EuRbO$_{2}$ in R-3m by GGA-PBE → density 6.07 g/cm³, energy above competing phases -95 meV/atom, cohesive energy 4.51 eV/atom, states at Fermi level 1.12 per eV per atom
elpasolite YNaRb$_{2}$F$_{6}$ by GW (G₀W₀@r2SCAN) → theoretical band gap 11.16 eV
IrTe$_{6}$Br$_{3}$ in R-3c by r2SCAN+D4 → volume 34.9 Å³ per atom
PtGeBr$_{6}$ in R-3 by rev-vdW-DF2 → density 5.08 g/cm³, energy above competing phases 72 meV/atom